Calculated properties

When Dy2Hf2O7 (Fd-3m) is calculated with r2SCAN+rVV10, the theoretical density is 9.32 g/cm³ and the energy above the convex hull of competing phases is 34 meV per atom.

When Ag6BiCO11 (Cc) is calculated with r2SCAN+rVV10, the theoretical density is 7.05 g/cm³, the energy above the convex hull of competing phases is 27 meV per atom, the cohesive energy is 3.72 eV atom⁻¹ and the electronic DOS g(E_F) is 0.48 per eV per atom.

When GaLa2Pd (Imma) is calculated with r²SCAN, the theoretical density is 7.04 g/cm³, the energy above the convex hull of competing phases is 13 meV per atom, the cohesive energy is 4.46 eV atom⁻¹ and the electronic DOS g(E_F) is 0.69 per eV per atom.

We ran r²SCAN on C3SiZr4 (P63/mmc) and found that its theoretical density is 6.06 g/cm³, its energy above the convex hull of competing phases is 54 meV per atom, its cohesive energy is 7.23 eV atom⁻¹ and its electronic DOS g(E_F) is 0.24 per eV per atom.

When BiI3O9 (P21/c) is calculated with r²SCAN, the theoretical density is 5.97 g/cm³, the energy above the convex hull of competing phases is -14 meV per atom and the cohesive energy is 2.95 eV atom⁻¹.

When AsNbO5 (Pnma) is calculated with r²SCAN, the theoretical density is 4.14 g/cm³ and the cohesive energy is 5.46 eV atom⁻¹.

When In2Mo3O10W2 (P-1) is calculated with r²SCAN, the theoretical density is 7.01 g/cm³, the cohesive energy is 5.63 eV atom⁻¹ and the electronic DOS g(E_F) is 0.14 per eV per atom.

We ran r²SCAN on HgN7Sc7 (P4/mmm) and found that its theoretical density is 5.19 g/cm³, its energy above the convex hull of competing phases is 106 meV per atom, its cohesive energy is 6.07 eV atom⁻¹ and its electronic DOS g(E_F) is 0.03 per eV per atom.

When As17Si4Sm18 (R-3m) is calculated with r²SCAN, the theoretical density is 6.87 g/cm³, the energy above the convex hull of competing phases is 28 meV per atom and the electronic DOS g(E_F) is 0.16 per eV per atom.

We ran r²SCAN on C4Cd7Mo6O4 (P-3m1) and found that its theoretical density is 8.01 g/cm³, its energy above the convex hull of competing phases is 11 meV per atom, its cohesive energy is 4.61 eV atom⁻¹ and its electronic DOS g(E_F) is 0.15 per eV per atom.

When C3N4Ti6V2 (I4/mmm) is calculated with r²SCAN, the theoretical density is 5.23 g/cm³, the energy above the convex hull of competing phases is 76 meV per atom, the cohesive energy is 6.65 eV atom⁻¹ and the electronic DOS g(E_F) is 0.37 per eV per atom.

We ran r²SCAN on Heusler Ag2InY and found that its theoretical density is 8.29 g/cm³, its energy above the convex hull of competing phases is -25 meV per atom, its cohesive energy is 3.47 eV atom⁻¹ and its electronic DOS g(E_F) is 0.34 per eV per atom.